Calculated properties

We ran PBE on a sheet of GeI2 and found that its electron affinity is 4.02 eV. We ran HSEsol on a nanosheet of V₂S₃Se (+2% biaxial strain in its plane) (remark: doubtful: this k-mesh is coarse for a metal) and found that its electron affinity is 5.85 eV. When a nanosheet of AsSbSTe₂ (+0.8% biaxial strain in its plane) is calculated with RPBE (remark: doubtful), the electron affinity is 4.79 eV. When a nanosheet of SnPt₂S₂Te₃Se (+1.2% uniaxial strain along a shortest lattice vector) is calculated with PBE0@PBE (remark: doubtful), the electron affinity is 3.71 eV. When a nanosheet of InSe (indium monoselenide) is calculated with r²SCAN, the electron affinity is 4.26 eV. When a nanosheet of W₄Se₇S is calculated with PBE (remark: doubtful), the electron affinity is 3.40 eV. When a nanosheet of H₄MgCdO₄ (+4% biaxial strain in its plane) is calculated with HSE06@PBE, the electron affinity is 1.50 eV. We ran PBE on a nanosheet of MoWS₄ (+1.5% uniaxial strain in its plane, at right angles to a shortest lattice vector) and found that its electron affinity is 4.23 eV. We ran PBE on a sheet of GeTe and found that its electron affinity is 4.15 eV. We ran LDA on a sheet of InGaS2 (remark: doubtful) and found that its electron affinity is 4.15 eV. When a nanosheet of MoSSe is calculated with PBEsol (remark: doubtful), the electron affinity is 4.37 eV. When a sheet of SnSSe is calculated with r²SCAN (remark: doubtful), the electron affinity is 5.22 eV. We ran PBE on a nanosheet of GaBCO (remark: doubtful) and found that its electron affinity is 5.08 eV. We ran r²SCAN on a sheet of Sn2S3Se (remark: doubtful) and found that its electron affinity is 5.39 eV. When a nanosheet of MoSe₂ (molybdenum diselenide) is calculated with SCAN, the electron affinity is 3.97 eV. When a sheet of BiSb3Se2Te4 is calculated with PBE+D3(BJ), the electron affinity is 4.37 eV. We ran MS2 on a nanosheet of In₂SeS (-1.2% biaxial strain in its plane) (remark: doubtful) and found that its electron affinity is 4.21 eV. We ran r²SCAN on a nanosheet of VS₂ (vanadium disulfide) (+3% biaxial strain in its plane) and found that its electron affinity is 6.04 eV. We ran LDA on a nanosheet of GeSb₂Se₂Te₂ (remark: doubtful) and found that its electron affinity is 5.36 eV. We ran PBE0@PBE on a nanosheet of GeSb₂S₄ (-0.5% biaxial strain in its plane) (remark: doubtful) and found that its electron affinity is 4.38 eV. When a nanosheet of BiSbSe₃ is calculated with PBEsol, the electron affinity is 5.03 eV. When a nanosheet of GeSnS₄ (on the lattice of GeSnSe4) is calculated with PBEsol, the electron affinity is 5.81 eV. We ran PBEsol on a nanosheet of GeSiO₃ (on the lattice of GeTiO3) and found that its electron affinity is 2.00 eV. We ran PBE on a nanosheet of PtSSe and found that its electron affinity is 4.48 eV.